DFT results

| formula | case | functional | remark | result |
|---|---|---|---|---|
| V at an Ta site in a-Ta36Si14N50 | mean over sites | RPBE on r²SCAN geometries | not checked against measurements; a learned potential made the glass; only 1 site gave a value; sites were chosen for an easy hop of the host's atom | E_b(solute–V_Ta), neighbouring pair, positive for attraction -0.74 eV; ΔE‡ for the hop into a neighboring Ta vacancy 0.73 eV; relative activation energy for vacancy hopping vs Ta (barrier difference less binding) 0.45 eV |
| Ir substituting for Ta in amorphous Ru37Ta37N26 | mean over sites | PBEsol on r²SCAN geometries | not checked against measurements; a learned potential made the glass; some hops differ from the host atom's; only 2 sites gave a value; sites were chosen for an easy hop of the host's atom | E_b(solute–V_Ta), neighbouring pair, positive for attraction -0.33 eV; relative activation energy for vacancy hopping vs Ta (barrier difference less binding) -0.57 eV |
| Mo substituting for Ta in amorphous Ta50N32O18 | mean over sites | r2SCAN | not checked against measurements; a learned potential made the glass; some hops differ from the host atom's; sites were chosen for an easy hop of the host's atom | E_b(solute–V_Ta), neighbouring pair, positive for attraction -0.35 eV |
| Ag on Ta's site in amorphous Ta4N | mean over sites | RPBE on r²SCAN geometries | not checked against measurements; a learned potential made the glass; sites were chosen for an easy hop of the host's atom | E_b(solute–V_Ta), neighbouring pair, positive for attraction 0.20 eV |
| Mo substituting for Ta in amorphous Ta50C25N25 | mean over sites | PBEsol on r²SCAN geometries | not checked against measurements; a learned potential made the glass; sites were chosen for an easy hop of the host's atom | E_b(solute–V_Ta), neighbouring pair, positive for attraction -0.19 eV |
| Ru substituting for Ta in amorphous Ta4N | mean over sites | RPBE on r²SCAN geometries | not checked against measurements; a learned potential made the glass; some hops differ from the host atom's; sites were chosen for an easy hop of the host's atom | E_b(solute–V_Ta), neighbouring pair, positive for attraction -0.23 eV; relative activation energy for vacancy hopping vs Ta (barrier difference less binding) 0.74 eV |
| Re substituting for Ta in amorphous TaN | mean over sites | PBEsol on r²SCAN geometries | not checked against measurements; a learned potential made the glass; some hops differ from the host atom's; sites were chosen for an easy hop of the host's atom | E_b(solute–V_Ta), neighbouring pair, positive for attraction -0.23 eV |
| Mo on Ta's site in amorphous TaB2 | mean over sites | PBEsol on r²SCAN geometries | not checked against measurements; a learned potential made the glass; sites were chosen for an easy hop of the host's atom | E_b(solute–V_Ta), neighbouring pair, positive for attraction -0.04 eV; ΔE‡ for the hop into a neighboring Ta vacancy 1.67 eV; relative activation energy for vacancy hopping vs Ta (barrier difference less binding) -0.26 eV |
| Li substituting for Ta in amorphous TaN | mean over sites | PBEsol on r²SCAN geometries | not checked against measurements; a learned potential made the glass; some hops differ from the host atom's; only 2 sites gave a value; sites were chosen for an easy hop of the host's atom | E_b(solute–V_Ta), neighbouring pair, positive for attraction 0.07 eV; relative activation energy for vacancy hopping vs Ta (barrier difference less binding) -1.92 eV |
| In substituting for Ta in amorphous Ta36Si14N50 | mean over sites | PBEsol on r²SCAN geometries | not checked against measurements; a learned potential made the glass; some hops differ from the host atom's; only 1 site gave a value; sites were chosen for an easy hop of the host's atom | E_b(solute–V_Ta), neighbouring pair, positive for attraction 1.05 eV |
| Ru substituting for Ta in amorphous Ta50C25N25 | mean over sites | PBEsol on r²SCAN geometries | not checked against measurements; a learned potential made the glass; sites were chosen for an easy hop of the host's atom | E_b(solute–V_Ta), neighbouring pair, positive for attraction -0.51 eV |
| W substituting for Ta in amorphous Ta4N | mean over sites | PBEsol on r²SCAN geometries | not checked against measurements; a learned potential made the glass; some hops differ from the host atom's; sites were chosen for an easy hop of the host's atom | E_b(solute–V_Ta), neighbouring pair, positive for attraction -0.18 eV; relative activation energy for vacancy hopping vs Ta (barrier difference less binding) 0.62 eV |
| Nb substituting for Ta in amorphous Ta2N | mean over sites | PBEsol on r²SCAN geometries | not checked against measurements; a learned potential made the glass; sites were chosen for an easy hop of the host's atom | E_b(solute–V_Ta), neighbouring pair, positive for attraction 0.09 eV; ΔE‡ for the hop into a neighboring Ta vacancy 0.64 eV; relative activation energy for vacancy hopping vs Ta (barrier difference less binding) -0.15 eV |
| Ag substituting for Ta in amorphous TaC | mean over sites | PBEsol on r²SCAN geometries | not checked against measurements; a learned potential made the glass; some hops differ from the host atom's; some hops don't start from their lowest state; sites were chosen for an easy hop of the host's atom | E_b(solute–V_Ta), neighbouring pair, positive for attraction 0.26 eV |
| In substituting for Ta in amorphous Ta4N5 | mean over sites | r2SCAN | not checked against measurements; a learned potential made the glass; only 2 sites gave a value; sites were chosen for an easy hop of the host's atom | E_b(solute–V_Ta), neighbouring pair, positive for attraction 0.06 eV |
| Pd substituting for Ta in amorphous Ta4N5 | mean over sites | PBEsol on r²SCAN geometries | not checked against measurements; a learned potential made the glass; some hops differ from the host atom's; sites were chosen for an easy hop of the host's atom | E_b(solute–V_Ta), neighbouring pair, positive for attraction -0.60 eV |